Computed values

Crystal  Space group  Case  Method  Remark  Hf-177 isotropic HFCC [MHz]  Axial part (A∥ − A_iso)/2 of the ¹⁷⁷Hf hyperfine tensor [MHz]
HfO2  Pca21  Al on Hf's site next to Sc on Hf's site, charge -1, spin 1/2, about C1 symmetry, nucleus: Hf with 7 O at 2.06 to 2.33 Å, 3.61 Å from the atom with the most spin  r2SCAN on HSE06 geometries  this charge is never the stable one; the electron may be partly the host's own; the isotropic part lacks core polarization  -4.33  0.29